Formula; Space group; Case; Method; Result
PdPt3Ga8; No. 221; -; r2SCAN meta-GGA; average volume per atom 17 Å³/atom
CuCo5; No. 65; under biaxial strain of +1.5% in the (100) plane; GGA-PBEsol; "D(E) averaged from about 0.2 eV below to about 0.2 eV above E_F 1.072 states/eV per atom; spin polarization P close to the Fermi level -68.73 %; largest on-site spin moment 1.697 μ_B; strain energy 3.913 meV/atom; mean biaxial stress (tension positive) 3.655 GPa"